Simulation summary

Q: What does HSE06 give for PbSnGe₂Te₆ (P312) (remark: doubtful: it includes the strain energy of another functional's geometry)?
A: The formation energy referenced to the P-31m phases of SnGeTe₃ and PbGeTe₃ is -32.68 meV atom⁻¹.